{"compound": "calcium aluminum boride CaAl2B28", "space_group": "P1", "method": "DFT (r2SCAN)", "second-order elastic constant C45 [GPa]": 10.1, "second-order elastic constant C46 [GPa]": -2.0, "second-order elastic constant C56 [GPa]": -11.2}
{"compound": "calcium silver germanide Ca5Ag2Ge", "space_group": "I4/mcm", "method": "DFT (r2SCAN)", "NN Ag–Ag separation [angstrom]": 2.69, "minimum calcium–silver bond distance d_min [angstrom]": 3.11, "minimum calcium–germanium bond distance d_min [angstrom]": 3.26}
{"compound": "intermetallic RhPd2Bi4", "space_group": "C2/m", "method": "DFT (r2SCAN)", "rhodium 4d density of states at the Fermi energy per eV per rhodium atom": 0.57, "palladium 4d density of states at the Fermi energy per eV per palladium atom": 0.22, "bismuth 6s density of states at the Fermi energy per eV per bismuth atom": 0.046, "bismuth 6p density of states at the Fermi energy per eV per bismuth atom": 0.44}
{"compound": "indium selenide In2Se", "space_group": "P63/mmc", "method": "r²SCAN+rVV10", "worst-axis resistivity scaling figure of merit ρ_0 × λ [×10⁻¹⁶ Ω m²]": 33.3}
{"compound": "Sc2FeAgC", "space_group": "P4/mmm", "method": "DFT (r2SCAN)", "EFG V_zz (Ag) [×10²¹ V/m²]": 0.65, "Ag quadrupolar asymmetry parameter η_Q": 0.00, "EFG V_zz (C) [×10²¹ V/m²]": -1.66, "C quadrupolar asymmetry parameter η_Q": 0.00}
{"compound": "vanadium selenide V2Se3", "space_group": "P1", "method": "DFT (r2SCAN)", "opposite-spin valence band edge below the VBM [eV]": 0.35, "opposite-spin CBM relative to the overall CBM [eV]": 0.53}
{"compound": "Sr4Pt2Au", "space_group": "R-3m", "method": "DFT (r2SCAN)", "average Bader volume of Sr [Å^3]": 20.9, "average Bader volume of Pt [Å^3]": 43.8, "average Bader volume of Au [Å^3]": 32.2}
{"compound": "potassium indium iodide K3In2I5", "space_group": "C2/m", "method": "r²SCAN+rVV10", "cell volume per atom [Å^3/atom]": 42.4}
{"compound": "nickel oxide NiO2", "space_group": "P63/mmc", "method": "DFT (r2SCAN)", "r2SCAN band gap before spin-orbit correction [eV]": 1.49}
{"compound": "CuNi2Mn3P6O24", "space_group": "P1", "method": "r²SCAN+U", "opposite-spin valence band edge below the VBM [eV]": 0.43, "opposite-spin CBM relative to the overall CBM [eV]": 0.93}
{"compound": "intermetallic Ba2MgSn7", "space_group": "P-4m2", "system": "recoil-free γ-ray resonance absorption by tin-119", "method": "DFT (r2SCAN)", "average isomer shift relative to CaSnO3 or SnO2 [mm/s]": 2.45}
{"compound": "intermetallic CaIr2Al2", "space_group": "P4/nmm", "method": "DFT (r2SCAN)", "imaginary part of the interband dielectric function at 0.5 eV": 50, "imaginary part of the interband dielectric function at 0.75 eV": 46, "imaginary part of the interband dielectric function at 1 eV": 33, "imaginary part of the interband dielectric function at 1.25 eV": 27, "imaginary part of the interband dielectric function at 1.5 eV": 23, "imaginary part of the interband dielectric function at 2 eV": 21}
{"compound": "C3H3LiMnO6", "space_group": "P213", "method": "r²SCAN+U+rVV10", "second-order elastic constant C11 [GPa]": 40.3, "second-order elastic constant C12 [GPa]": 6.3, "second-order elastic constant C44 [GPa]": 9.8}
{"compound": "Sb(CH3)(N3)2", "space_group": "P-1", "method": "r²SCAN with spin–orbit coupling", "r2SCAN band gap with spin-orbit coupling [eV]": 2.94}
{"compound": "lanthanum silver silicide La3AgSi2", "space_group": "Pnma", "method": "DFT (r2SCAN)", "cell volume per atom [Å^3/atom]": 27.6}
{"compound": "EuNpP2", "space_group": "R-3m", "method": "DFT (r2SCAN)", "average Bader volume of Eu [Å^3]": 19.5, "average Bader volume of Np [Å^3]": 20.9, "average Bader volume of P [Å^3]": 29.3}
{"compound": "Ba2PuO5(OH)", "space_group": "P1", "method": "DFT (r2SCAN)", "magnetic moment at the Pu site [μB]": 1.07}
{"compound": "intermetallic CaAg3Al3", "space_group": "P21/m", "method": "DFT (r2SCAN)", "avg. Bader charge (Ca) [e]": 1.37, "avg. Bader charge (Ag) [e]": -0.95, "avg. Bader charge (Al) [e]": 0.49}
{"compound": "lanthanum actinium nitride La4AcN5", "space_group": "Immm", "method": "DFT (r2SCAN)", "average Bader volume of La [Å^3]": 20.2, "average Bader volume of Ac [Å^3]": 22.9, "average Bader volume of N [Å^3]": 17.6}
{"compound": "intermetallic Ru2MnGa", "space_group": "P4/mmm", "method": "DFT (r2SCAN)", "wavelength of the dip in reflectivity [nm]": 510, "dip reflectivity R_dip [%]": 49}
{"compound": "Pu3Br3Cl4", "space_group": "I-43d", "method": "r²SCAN+U", "spontaneous magnetization [T]": 0.70, "spin polarization at E_F [%]": 100}
{"compound": "intermetallic Pt2Zn3", "space_group": "Fdd2", "method": "DFT (r2SCAN)", "ΔE_f [eV atom⁻¹]": -0.50}
{"compound": "vanadium manganese boride VMn2B4", "space_group": "Immm", "method": "DFT (r2SCAN)", "cell volume per atom [Å^3/atom]": 8.2}
{"compound": "Pb3O2(OH)Cl", "space_group": "Pmc21", "method": "r²SCAN+rVV10", "effective hole mass for density of states calculations [m_e]": 4.4, "effective density of states for holes at room temperature [per cm³]": 2.3e+20, "energy separation ΔE to the next valence band [eV]": 0.00}